Calculated properties

WC predicts that AuPdCa2 (Fm-3m) has a density of states within about 0.2 eV of the Fermi energy of 0.474 states/eV per atom and a mean carrier speed at the Fermi energy of 6.684 10⁵ m/s. DFT (PBEsol) gives Ga6HfY (P4/mmm) an elastic tensor component C44 of 41.36 GPa, a polycrystalline Poisson's ratio ν (Hill average) of 0.301, a longitudinal sound speed in the polycrystalline material of 4.224 km s⁻¹, a vt (polycrystal) of 2.253 km s⁻¹ and a Debye characteristic temperature from elastic data of 288.6 K.